DFT results

When hydrogen at an interstitial site neighboring a carbon vacancy in 4H-SiC (on the hexagonal site of C, net spin 0 μB at charge +3 and 1 μB at charge +2, in a metastable form at charge +3) is calculated with HISS (remark: one charge is never the lowest (negative U); one vibration describes it poorly; such values missed their lab check), the S (q = +3, from the q = +2 geometry) is 11, the effective phonon energy ħΩ in charge state +3, along the +3/+2 configuration coordinate is 62 meV, the S (q = +2, from the q = +3 geometry) is 6.2 and the effective phonon energy ħΩ in charge state +2, along the +3/+2 configuration coordinate is 130 meV.

We ran ωB97M-V/SMD//B3LYP-D4 on HF2⁻ cleavage of Si-C in SiF3-CH2OH(aq), a cluster model of a low-κ film as made or after plasma (3 further explicit waters, etchant at 1 mol/L, associative path) (remark: this method missed its lab check) and found that its gas-phase electronic energy term in the Gibbs free energy barrier ΔG‡ at 25 °C is 175.4 kJ/mol, its continuum solvation contribution to the Gibbs energy of activation at 25 °C is -71.6 kJ/mol, its vibrational zero-point term in the activation Gibbs energy at T = 25 °C is -4.6 kJ/mol, its thermal correction to ΔH‡ at 25 °C (ZPE not included) is -3.0 kJ/mol and its activation entropy term −TΔS‡ at 25 °C is 8.7 kJ/mol.

When an O atom (bonded to 4 In; 2.85 Å from the defect) at an O vacancy holding two H (charge 0; as two H on metals; the missing O was bonded to 3 In and 1 Zn; nearest metals In at 2.0 Å, In at 2.1 Å, In at 2.4 Å, Zn at 2.7 Å and In at 3.3 Å) in amorphous oxide of In and Zn in the atomic ratio 2:1 is calculated with HSE06 on r2SCAN geometries (remark: such values missed their lab check; a learned potential made the glass), the C_Q(¹⁷O) is 3.82 MHz.

When interstitial F at the coincidence interface of IrAl(110) with O-terminated α-quartz SiO2(0001) (most stable interstitial site, one solute atom per 1.27 nm², matched at 10:6 surface cells, rotated by 0°, SiO2 strained by 1.4% and -0.6%) is calculated with r²SCAN (remark: not checked against measurements; an idealized interface, with no sites tried inside the SiO2; the partner has distorted; the host has moments that may be an artifact), the segregation energy, E_seg, with the solute at an interstitial site in bulk IrAl as reference (negative for attraction) is -5.69 eV.

We ran RPBE on rhombohedral Ga2O3 in R-3c (corundum-type structure, in shear on (0001) along [2-1-10], other stresses relaxed) (remark: not checked against measurements) and found that its engineering shear strain γ at the ideal shear strength is 13.2 %.

We ran HSE06 on r2SCAN geometries on an extra K atom in amorphous ZnSnO3 (Fermi level at mid-gap) (remark: not checked against measurements; a learned potential made the glass) and found that its energetically favoured charge state is 1 e.

When hydrogen at an interstitial site neighboring nitrogen incorporated on the phosphorus sublattice in cubic GaP (charge 0, C3v symmetry, atom: the defect's N, with 1 H and 3 Ga as neighbours) is calculated with r²SCAN, the maximum eigenvalue of the atom's 3×3 on-site Hessian block (all other atoms frozen) is 35.4 eV/Å², the on-site IFC (intermediate axis, other atoms fixed) is 12.8 eV/Å² and the smallest eigenvalue of the on-site force-constant matrix with all other atoms held fixed is 12.8 eV/Å².

We ran RPBE//rev-vdW-DF2 on loss of one H atom from adsorbed CH3N(CH3)CH2CH2N to the surface, forming CH3N(CH2)CH2CH2N* and H*, on Al-terminated Ni2Al3(10-11) (remark: not checked against measurements) and found that its reaction energy for separately adsorbed reactants and products is -0.48 eV.